compound	system	theory	shortest As–Te bond length, q = +3 [Å]
alpha-antimony telluride	arsenic interstitial	HSE06	2.85